Simulation summary

lead cadmium tin sulfide (Pb3CdSnS5) in R3m / HSE06 hybrid DFT (remark: without LO-TO splitting) / highest zone-center phonon: 247 cm⁻¹
tin chloride (SnCl2) in C2/m / r2SCAN+rVV10 (remark: without LO-TO splitting) / highest zone-center phonon: 242 cm⁻¹